Calculated properties

La2Pt4AuGa3 in P-4m2 / DFT (r2SCAN) / spectral width of the indefinite-permittivity range: 0.00 eV / absorptive part ε_2 of the interband dielectric function averaged from 800 to 2500 nm: 45
ordered Mg₀.₅Zn₄.₅Cu in P6/mmm / DFT (r2SCAN) / imaginary part of the interband dielectric function at 0.5 eV: 91 / imaginary part of the interband dielectric function at 0.75 eV: 46 / imaginary part of the interband dielectric function at 1 eV: 34 / imaginary part of the interband dielectric function at 1.25 eV: 39 / imaginary part of the interband dielectric function at 1.5 eV: 29 / imaginary part of the interband dielectric function at 2 eV: 24
Mg₂Ru₅SiB₂ in P4/mbm / DFT (r2SCAN) / ruthenium 4d density of states at the Fermi energy per eV per ruthenium atom: 1.12 / silicon 3p density of states at the Fermi energy per eV per silicon atom: 0.22 / boron 2p density of states at the Fermi energy per eV per boron atom: 0.18
KNa₃Au₂Bi₂ intermetallic in Pm / r²SCAN+rVV10 / average volume per atom: 28.1 Å3/atom